Compound  System  Theory  Remark  Result
gaseous InCl(NEt2)  name: chloro(diethylamido)indium  CCSD(T)//ωB97X-D3(BJ)  not checked against measurements  ionization energy without geometry relaxation 8.43 eV; vertical electron affinity 1.54 eV; EA_adiab 2.59 eV
gaseous Ge(MeCp)2  name: bis(methylcyclopentadienyl)germanium  ωB97M-V//ωB97X-D3(BJ)  not checked against measurements  ionization energy without geometry relaxation 7.68 eV; ionization energy (adiabatic, cation rearranged) 6.86 eV; adiabatic electron affinity EA_ad (anion undergoes rearrangement) 0.17 eV; E(neutral) − E(anion) at the rearranged anion geometry 1.34 eV
gaseous MgCpCl  name: chloro(cyclopentadienyl)magnesium  PBE0-D3(BJ)//ωB97X-D3(BJ)  not checked against measurements  ionization energy without geometry relaxation 9.18 eV; IP_ad 8.79 eV; EA_adiab 0.38 eV; E(neutral) − E(anion) at the anion's equilibrium geometry 1.22 eV
gaseous Nb(tBu)Cl4  name: (tert-butyl)tetrachloroniobium  B2GP-PLYP-D3(BJ)//ωB97X-D3(BJ)  not checked against measurements  ionization energy without geometry relaxation 9.61 eV; adiabatic ionisation energy (cation relaxes to weakly associated fragments) 7.72 eV; vertical electron affinity 2.29 eV; EA_adiab 2.65 eV; E(neutral) − E(anion) at the anion's equilibrium geometry 2.85 eV
gaseous TeMe(OtBu)  name: (tert-butoxo)(methyl)tellurium  r2SCAN-D4//ωB97X-D3(BJ)  not checked against measurements  ionization energy without geometry relaxation 7.60 eV; IP_ad 7.27 eV; EA_adiab 0.74 eV; E(neutral) − E(anion) at the anion's equilibrium geometry 1.66 eV
gaseous MoCl5(hmds)  name: (bis(trimethylsilyl)amido)pentachloromolybdenum  B2GP-PLYP-D3(BJ)//ωB97X-D3(BJ)  not checked against measurements  ionization energy without geometry relaxation 9.42 eV; vertical electron affinity 3.18 eV; EA_adiab 3.80 eV; E(neutral) − E(anion) at the anion's equilibrium geometry 3.86 eV
gaseous WF6(thf)  name: hexafluoro(tetrahydrofuran)tungsten  ωB97M-V//ωB97X-D3(BJ)  not checked against measurements  ionization energy without geometry relaxation 11.02 eV; adiabatic ionisation energy (cation relaxes to weakly associated fragments) 9.27 eV; vertical electron affinity 1.72 eV; AEA (anion consists of loosely bound fragments) 3.23 eV; vertical detachment energy (VDE) of the anion as a loosely bound fragment complex 4.04 eV
gaseous PMe2(NHtBu)  name: (tert-butylamino)dimethylphosphine  CCSD(T)//ωB97X-D3(BJ)  not checked against measurements  ionization energy without geometry relaxation 8.49 eV; IP_ad 7.27 eV
gaseous NbF5(NH3)  name: amminepentafluoroniobium  CCSD(T)//ωB97X-D3(BJ)  not checked against measurements  ionization energy without geometry relaxation 13.50 eV; adiabatic ionisation energy (cation relaxes to weakly associated fragments) 10.61 eV; vertical electron affinity 0.53 eV; EA_adiab 1.34 eV; E(neutral) − E(anion) at the anion's equilibrium geometry 2.03 eV
gaseous Cu(Me-amd)2  name: bis(N,N'-dimethylacetamidinato)copper  PBE0-D3(BJ)//ωB97X-D3(BJ)  not checked against measurements  ionization energy without geometry relaxation 6.68 eV; E(neutral) − E(anion) at the rearranged anion geometry 2.65 eV
gaseous Al(MeCp)Me2  name: dimethyl(methylcyclopentadienyl)aluminium  CCSD(T)//ωB97X-D3(BJ)  not checked against measurements  ionization energy without geometry relaxation 8.04 eV; IP_ad 7.75 eV
gaseous GaMe2(hmds)  name: (bis(trimethylsilyl)amido)dimethylgallium  r2SCAN-D4//ωB97X-D3(BJ)  this method's mean absolute error is over its lab check's limit  ionization energy without geometry relaxation 7.75 eV
gaseous CoCp(SMe2)  name: (cyclopentadienyl)(dimethyl sulfide)cobalt  B2GP-PLYP-D3(BJ)//ωB97X-D3(BJ)  not checked against measurements  ionization energy without geometry relaxation 6.33 eV; IP_ad 6.27 eV
gaseous BBr3(NHMe2)  name: tribromo(dimethylamine)boron  CCSD(T)//ωB97X-D3(BJ)  not checked against measurements  ionization energy without geometry relaxation 9.48 eV; IP_ad 9.04 eV; AEA (anion consists of loosely bound fragments) 0.50 eV; vertical detachment energy (VDE) of the anion as a loosely bound fragment complex 3.07 eV
gaseous FeI2(CO)3  name: tricarbonyldiiodoiron  PBE0-D3(BJ)//ωB97X-D3(BJ)  not checked against measurements; a ground state's spin is unsure; this method's vertical and adiabatic electronic energies are in an impossible order, so at least one is poor  ionization energy without geometry relaxation 8.21 eV
gaseous Ta(NEt)Cl3  name: trichloro(ethylimido)tantalum  CCSD(T)//ωB97X-D3(BJ)  not checked against measurements  ionization energy without geometry relaxation 10.02 eV; IP_ad 9.44 eV; vertical electron affinity 0.63 eV; EA_adiab 1.11 eV; E(neutral) − E(anion) at the anion's equilibrium geometry 1.64 eV